Compound, Symmetry, Functional, Result
LaMnGa6, "P4/mmm, no. 123", DFT-r2SCAN, magnetic moment on the lanthanum atom -0.06 Bohr magnetons; magnetic moment on the manganese atom 3.17 Bohr magnetons
C14H20N2O2, "P2_1, no. 4", r2SCAN+rVV10, average Bader volume per C atom 8.9 Å3; average Bader volume per H atom 6.0 Å3; average Bader volume per O atom 16.6 Å3; average Bader volume per N atom 10.3 Å3